Simulation summary

* Fe7Co5PdNi (P4mm, no. 99): PET-OMat-S (machine-learned potential) lowest optical-branch frequency at the BZ center (negative for an imaginary mode) 52.81 1/cm
* Pd3Au3In2 (Pmmm, no. 47): DFT (PBEsol) lowest optical-branch frequency at the BZ center (negative for an imaginary mode) 71.65 1/cm, reflectivity R(λ = 589 nm) 60.54 %, refractive index at a wavelength of 589 nm 2.433, k (589 nm) 3.588, k (193 nm) 1.796